Computed values

Compound & Case & Method & Remark & Initial-state zinc 1s core-electron binding energy minus its mean value in the film without defects [eV] & Zn 1s BE shift (initial state only, same atom, defective minus pristine) [eV] \\
\hline
amorphous InGaZnO4 of low density (5.24 g/cm³) & Zn atom (bonded to 4 O; 2.80 Å from the defect) at interstitial H (charge +1; as a hydroxyl; nearest metals Ga at 2.4 Å, Ga at 2.5 Å, Ga at 2.5 Å, Ga at 2.6 Å and Zn at 2.8 Å) & r2SCAN & not checked against measurements; a learned potential made the glass; without the cell's charged background, about 0.2 eV higher per unit of positive charge; with the core hole its sign may differ & 0.35 & 0.42 \\
amorphous indium-zinc oxide (1:3 In:Zn) & Zn atom (bonded to 4 O; 3.51 Å from the defect) at an O vacancy (charge +2; the missing O was bonded to 2 In and 2 Zn; nearest metals In at 2.2 Å, Zn at 2.5 Å, Zn at 2.5 Å, In at 2.7 Å and In at 3.2 Å) & r2SCAN & not checked against measurements; a learned potential made the glass; without the cell's charged background, about 0.2 eV higher per unit of positive charge; with the core hole its sign may differ & 0.02 & -0.06 \\